Calculated properties

a single Pb impurity in carbon-doped silicon oxide (SiCOH) with 25% CH<sub>2</sub> bridging (charge state +1, E<sub>F</sub> at midgap, averaged over the lowest-energy site of each cell) was studied in r²SCAN+rVV10 on r²SCAN geometries (remark: not checked against measurements; the glass is a bond-switching model), where its solution energy (against bulk Pb) equals 2.08 eV and its solution energy (against a free Pb atom) equals -1.02 eV.
Within r²SCAN, an O atom (bonded to 4 Zn; 3.17 Å from the defect) at an O vacancy (charge 0; the missing O was bonded to 4 Zn; nearest metals Zn at 1.6 Å, Zn at 1.7 Å, Zn at 1.7 Å, Zn at 2.0 Å and Zn at 3.1 Å) in amorphous gallium-zinc oxide (1:5 Ga:Zn) (remark: not checked against measurements; a learned potential made the glass; with the core hole its sign may differ) is found to have an initial-state O 1s binding-energy shift (relative to its element's mean in the defect-free film) of 0.50 eV and an initial-state O 1s binding-energy shift (relative to the same atom without the defect) of -0.04 eV.